Calculated properties

Within DFT (r2SCAN), tetragonal MgPd14Pt (P4/mmm) is found to have a Pd-4d N(EF) per eV per Pd atom of 1.22 and a Pt-5d N(EF) per eV per Pt atom of 1.32.
tetragonal AsSb2Y3 (I4/mmm) was studied in r2SCAN+rVV10, where its absorption cross section per unit volume of a small sphere in water from 400 to 700 nm equals 12 μm²/μm³ and its absorption cross section per unit volume of a small sphere in water from 700 to 1350 nm equals 4.5 μm²/μm³.